Calculated properties

N vacancy plus F close to the interface between Si3N4 and a polar face of GaN, 3.9 Å into the GaN from interface 1, the Ga face, (0001), of GaN against Si3N4 by DFT-r2SCAN (remark: one site in one model; not checked against measurements) => E_pass (vs. F2 molecules, E_F at GaN midgap, exothermic if negative) -4.30 eV, defect passivation reaction energy from HF evolving 1/2 H2, exothermic negative, E_F at midgap of GaN -1.49 eV
oxygen vacancy with 2 incorporated fluorine atoms near the interface of amorphous HfO2 on amorphous InGaZnO4, 2.0 Å into the amorphous InGaZnO4 from interface 2 by DFT-r2SCAN (remark: one site in one model; a nearby site is lower; a lower state of another sort isn't counted; a lower structure may be missing; the defect moves or rebonds away from this site; not checked against measurements) => reaction energy for defect passivation using F2 molecules as source or sink of atoms, Fermi level at the middle of the amorphous InGaZnO4 band gap (exothermic negative) -5.25 eV, passivation reaction energy ΔE (reactants 2 HF, product H2, negative if exothermic), E_F at amorphous InGaZnO4 midgap 0.38 eV